PBE gives MoWO6 (P4mm) an energy of formation of -2.0 eV/atom.
PBE gives the (100) surface of MgZn (Pmmn) (6.2 Å film) a mean distance to the nearest neighbour of 2.737 Å, a distance between the film's outermost nuclei of 4.728 Å and a shortest distance between two atoms of 2.692 Å.
r²SCAN predicts that Sc4In2AlGaN8 (Fmm2) has an energy of mixing from Sc2InAlN4 and Sc2InGaN4 in the Pmm2 structure of -1.671 meV/atom.
LDA predicts that a neutral Al monovacancy in Co2AlPb2 (P-3m1) (30-atom cell, from the pure elements) has a defect formation energy of 2.6 eV.
rev-vdW-DF2 gives an ultrathin sheet of α-germanium(II) selenide (Pnma) (2 layers) (remark: doubtful) a cleavage energy of 0.5 J/m2.
LDA gives an ultrathin sheet of MoSeTe (P-3m1) (2 layers) an ionization energy of 4.4 eV.
PBE gives rock-salt indium mononitride(001) surface (9.4 Å film) a surface energy of 0.7 J/m2.
PBEsol predicts that elemental selenium (Se) (Pbam) has a lattice constant a of 4.070 Å, a lattice constant b of 7.900 Å and a lattice constant c of 2.775 Å.